[RPBE//rev-vdW-DF2] reaction Mo((CH3)3CN)2(N(CH3)2)2* + O* → Mo((CH3)3CN)2(CH3NCH2)(N(CH3)2)* + OH* on Mo(110) (remark: this method puts whole depositions too far uphill): reaction energy (each species adsorbed separately) = -0.01 eV
[r2SCAN+rVV10//rev-vdW-DF2] CH3C(C)(CH3)NH2* fragmentation step giving CH3C(C)CH3* + NH2* on an Ir(111) slab (remark: not checked against measurements): reaction energy (each species adsorbed separately) = -0.32 eV